DFT results

Task: estimate the DFT-r2SCAN result for Sr2Te3O8 (C2/c).
Answer: strongest infrared line wavenumber 561 cm⁻¹, maximum IR mode intensity 1142 km/mol, total infrared intensity 6828 km/mol and highest LO frequency of the IR-active modes 789 cm⁻¹

Task: estimate the DFT-r2SCAN result for sodium metasilicate (Cmc21).
Answer: strongest infrared line wavenumber 1022 cm⁻¹, maximum IR mode intensity 602 km/mol, total infrared intensity 2718 km/mol and highest LO frequency of the IR-active modes 1107 cm⁻¹

Task: estimate the r2SCAN+rVV10 and r2SCAN result for BiBr3 (C2/m).
Answer: strongest infrared line wavenumber 95 cm⁻¹, maximum IR mode intensity 244 km/mol, total infrared intensity 596 km/mol and highest LO frequency of the IR-active modes 186 cm⁻¹

Q: What does DFT-r2SCAN give for yttrium silver magnesium fluoride (YAgMgF6) (P42nm)?
A: The strongest infrared line wavenumber is 415 cm⁻¹, the maximum IR mode intensity is 508 km/mol, the total infrared intensity is 2437 km/mol and the highest LO frequency of the IR-active modes is 545 cm⁻¹.

Task: estimate the DFT-r2SCAN result for Tb(OH)2Cl (P21/m).
Answer: strongest infrared line wavenumber 3723 cm⁻¹, maximum IR mode intensity 614 km/mol, total infrared intensity 2846 km/mol and highest LO frequency of the IR-active modes 3742 cm⁻¹

Q: What does DFT-r2SCAN give for Ca4HfN4 (P-1)?
A: The strongest infrared line wavenumber is 514 cm⁻¹, the maximum IR mode intensity is 1487 km/mol, the total infrared intensity is 9057 km/mol and the highest LO frequency of the IR-active modes is 710 cm⁻¹.

Q: What does r2SCAN and HSE06 give for B-gadolinium(III) oxide?
A: The strongest infrared line wavenumber is 267 cm⁻¹, the maximum IR mode intensity is 880 km/mol, the total infrared intensity is 4284 km/mol and the highest LO frequency of the IR-active modes is 616 cm⁻¹.

Q: What does r2SCAN+rVV10 and r2SCAN give for tin(II) hydrogen phosphate (P21/c)?
A: The strongest infrared line wavenumber is 2833 cm⁻¹, the maximum IR mode intensity is 4072 km/mol, the total infrared intensity is 9587 km/mol and the highest LO frequency of the IR-active modes is 2967 cm⁻¹.

Q: What does DFT-r2SCAN give for lanthanum niobate (P2/c)?
A: The strongest infrared line wavenumber is 638 cm⁻¹, the maximum IR mode intensity is 1663 km/mol, the total infrared intensity is 6998 km/mol and the highest LO frequency of the IR-active modes is 825 cm⁻¹.

Q: What does r2SCAN+U and HSE06 give for Co3CrSe4 (P-43m)?
A: The strongest infrared line wavenumber is 221 cm⁻¹, the maximum IR mode intensity is 361 km/mol, the total infrared intensity is 1455 km/mol and the highest LO frequency of the IR-active modes is 294 cm⁻¹.

Q: What does DFT-r2SCAN give for tetragonal Nd2MoO6 (I41/acd)?
A: The strongest infrared line wavenumber is 762 cm⁻¹, the maximum IR mode intensity is 2110 km/mol, the total infrared intensity is 7690 km/mol and the highest LO frequency of the IR-active modes is 917 cm⁻¹.

Q: What does DFT-r2SCAN give for BaAgScSe2S (Cmcm)?
A: The strongest infrared line wavenumber is 130 cm⁻¹, the maximum IR mode intensity is 725 km/mol, the total infrared intensity is 2363 km/mol and the highest LO frequency of the IR-active modes is 304 cm⁻¹.

Task: estimate the DFT-r2SCAN result for Cu2SiSe2S (Cmc21).
Answer: strongest infrared line wavenumber 369 cm⁻¹, maximum IR mode intensity 570 km/mol, total infrared intensity 1586 km/mol and highest LO frequency of the IR-active modes 464 cm⁻¹

Task: estimate the DFT-r2SCAN result for RbSF5 (Pnma).
Answer: strongest infrared line wavenumber 549 cm⁻¹, maximum IR mode intensity 681 km/mol, total infrared intensity 2503 km/mol and highest LO frequency of the IR-active modes 785 cm⁻¹

Task: estimate the DFT-r2SCAN result for erbium orthovanadate (I41/a).
Answer: strongest infrared line wavenumber 748 cm⁻¹, maximum IR mode intensity 3362 km/mol, total infrared intensity 6166 km/mol and highest LO frequency of the IR-active modes 920 cm⁻¹

Q: What does DFT-r2SCAN give for Bi2GeO5 (Cm)?
A: The strongest infrared line wavenumber is 386 cm⁻¹, the maximum IR mode intensity is 1180 km/mol, the total infrared intensity is 6690 km/mol and the highest LO frequency of the IR-active modes is 782 cm⁻¹.

Q: What does DFT-r2SCAN give for barium chlorophosphate (P63/m)?
A: The strongest infrared line wavenumber is 996 cm⁻¹, the maximum IR mode intensity is 4928 km/mol, the total infrared intensity is 12397 km/mol and the highest LO frequency of the IR-active modes is 1078 cm⁻¹.

Q: What does r2SCAN+rVV10 and r2SCAN give for gold indium sulfide (AuInS2) (Ibam)?
A: The strongest infrared line wavenumber is 269 cm⁻¹, the maximum IR mode intensity is 316 km/mol, the total infrared intensity is 706 km/mol and the highest LO frequency of the IR-active modes is 334 cm⁻¹.

Q: What does DFT-r2SCAN give for Na5TaO5 (C2/c)?
A: The strongest infrared line wavenumber is 603 cm⁻¹, the maximum IR mode intensity is 875 km/mol, the total infrared intensity is 4838 km/mol and the highest LO frequency of the IR-active modes is 764 cm⁻¹.

Task: estimate the r2SCAN+U and HSE06 result for ZnVO(SeO3)2 (P21/c).
Answer: strongest infrared line wavenumber 620 cm⁻¹, maximum IR mode intensity 1542 km/mol, total infrared intensity 7470 km/mol and highest LO frequency of the IR-active modes 1016 cm⁻¹

Task: estimate the r2SCAN and HSE06 result for Nd3NiAlS7 (P63).
Answer: strongest infrared line wavenumber 206 cm⁻¹, maximum IR mode intensity 937 km/mol, total infrared intensity 5618 km/mol and highest LO frequency of the IR-active modes 495 cm⁻¹

Q: What does r2SCAN+rVV10 and r2SCAN give for Ba6TeS5 (C2/m)?
A: The strongest infrared line wavenumber is 142 cm⁻¹, the maximum IR mode intensity is 988 km/mol, the total infrared intensity is 4074 km/mol and the highest LO frequency of the IR-active modes is 251 cm⁻¹.

Task: estimate the DFT-r2SCAN result for lanthanum yttrium tantalum oxide (LaY2TaO7) (Cmcm).
Answer: strongest infrared line wavenumber 339 cm⁻¹, maximum IR mode intensity 2056 km/mol, total infrared intensity 12507 km/mol and highest LO frequency of the IR-active modes 708 cm⁻¹

Q: What does DFT-r2SCAN give for inverse spinel magnesium orthotitanate (Imma)?
A: The strongest infrared line wavenumber is 387 cm⁻¹, the maximum IR mode intensity is 1500 km/mol, the total infrared intensity is 6760 km/mol and the highest LO frequency of the IR-active modes is 802 cm⁻¹.

Task: estimate the DFT-r2SCAN result for Mg3ZnO4 (R-3m).
Answer: strongest infrared line wavenumber 389 cm⁻¹, maximum IR mode intensity 2164 km/mol, total infrared intensity 4871 km/mol and highest LO frequency of the IR-active modes 701 cm⁻¹

Q: What does r2SCAN+U and HSE06 give for Sr3FeSbO7 (I4mm)?
A: The strongest infrared line wavenumber is 296 cm⁻¹, the maximum IR mode intensity is 1560 km/mol, the total infrared intensity is 9501 km/mol and the highest LO frequency of the IR-active modes is 803 cm⁻¹.

Q: What does DFT-r2SCAN give for LiSr3Be3(BO3)3F4 (R3m)?
A: The strongest infrared line wavenumber is 1267 cm⁻¹, the maximum IR mode intensity is 5252 km/mol, the total infrared intensity is 14320 km/mol and the highest LO frequency of the IR-active modes is 1386 cm⁻¹.

Task: estimate the r2SCAN+U and HSE06 result for cobalt orthovanadate (Cmc21).
Answer: strongest infrared line wavenumber 783 cm⁻¹, maximum IR mode intensity 2515 km/mol, total infrared intensity 11070 km/mol and highest LO frequency of the IR-active modes 924 cm⁻¹

Q: What does r2SCAN+U and HSE06 give for titanium vanadium oxide (TiVO4) (Cm)?
A: The strongest infrared line wavenumber is 451 cm⁻¹, the maximum IR mode intensity is 2293 km/mol, the total infrared intensity is 11247 km/mol and the highest LO frequency of the IR-active modes is 934 cm⁻¹.

Task: estimate the DFT-r2SCAN result for polonium dioxide (Fm-3m).
Answer: strongest infrared line wavenumber 77 cm⁻¹, maximum IR mode intensity 4729 km/mol, total infrared intensity 4729 km/mol and highest LO frequency of the IR-active modes 519 cm⁻¹

Task: estimate the r2SCAN+rVV10 and r2SCAN result for mercury cadmium sulfide (Hg2CdS3) (Cmc21).
Answer: strongest infrared line wavenumber 189 cm⁻¹, maximum IR mode intensity 701 km/mol, total infrared intensity 2123 km/mol and highest LO frequency of the IR-active modes 296 cm⁻¹

Task: estimate the r2SCAN+U+rVV10 and HSE06 result for CdI2-type vanadium diiodide (P-3m1).
Answer: strongest infrared line wavenumber 192 cm⁻¹, maximum IR mode intensity 157 km/mol, total infrared intensity 177 km/mol and highest LO frequency of the IR-active modes 222 cm⁻¹